Calculated properties

crystal	case	theory	remark	ΔEB(Co 2p3/2) relative to the substrate line [eV]
bare Co(0001)	Co atom (in C5H5Co; bonded to 5 C, and to 3 Co of the surface) of the adsorbed product of the step Co(C5H5)(CO)* → Co(C5H5)* + CO* (earlier: CoCp(CO)2 dissociates at its bond to CO), coverage 1.19 per nm²	RPBE ΔSCF on r2SCAN+rVV10 geometries	its lab check passed, but had no case like this; the product may have lower forms; about the mean of a spin-split line; less sure for a transition metal in a compound	-0.04